Q: What does r²SCAN give for AlMnPd6 (space group No. 123)?
A: The transverse elastic wave velocity in the polycrystal is 2.010 km s⁻¹ and the Debye temperature ΘD from the average sound velocity is 276.3 K.

Q: What does r²SCAN give for Zn4GaAlO7 (space group No. 194)?
A: The formation energy is -2.05 eV per atom.

Q: What does r²SCAN give for Y3Sc2SiTe5 (space group No. 12) (-0.8% equibiaxial strain in (010))?
A: The longest Si–X distance (X = first-shell neighbor) is 3.006 Å and the out-of-plane strain normal to (010) is 0.239 %.

Q: What does PET-OMat-S (machine-learned potential) give for Ti4CrFe3 (space group No. 123)?
A: The C44 is 69.35 GPa, the Poisson's ratio (Hill) is 0.283, the polycrystalline longitudinal sound velocity is 6.470 km s⁻¹, the transverse elastic wave velocity in the polycrystal is 3.559 km s⁻¹ and the Debye temperature ΘD from the average sound velocity is 499.4 K.

Q: What does GGA-PBEsol give for HfWO4 (space group No. 129) (+2% biaxial (001) strain at constant perpendicular cell length)?
A: The average DOS within approximately ±0.4 eV of the Fermi level is 0.676 states/eV per atom, the E(ε) − E(0) is 17.63 meV/atom and the average in-plane stress (tensile positive) is 13.95 GPa.

Task: estimate the r²SCAN result for Ba4MnCuSi6 (space group Fmm2) (remark: not the ground state).
Answer: magnetic moment per atom 0.35 μB/atom

Q: What does GGA-PBEsol give for Ni7Pb (space group No. 187)?
A: The average DOS within approximately ±0.2 eV of the Fermi level is 1.613 states/eV per atom, the degree of spin polarisation around EF is -62.10 %, the maximum site-projected spin moment is 0.579 Bohr magnetons, the magnetocrystalline anisotropy per atom (positive favours an easy axis over an easy plane) is 0.019 meV/atom, the magnetocrystalline anisotropy energy density (positive for an easy axis) is 0.255 MJ/m³ and the orbital magnetic moment μL of the most magnetic species is 0.035 Bohr magnetons.

Q: What does LDA give for Ti2MnAu2CoAl2 (space group P-4m2)?
A: The average DOS within approximately ±0.2 eV of the Fermi level is 0.625 states/eV per atom and the maximum site-projected spin moment is 0.069 Bohr magnetons.